Cr4Cu2CN (space group Pmm2)
functional: DFT-PBEsol
remark: doubtful: the cell and its end members may not have kept one structure
excess enthalpy over a mechanical mixture of Pmmn Cr2CuN and Pmmn Cr2CuC: 3.832 meV atom⁻¹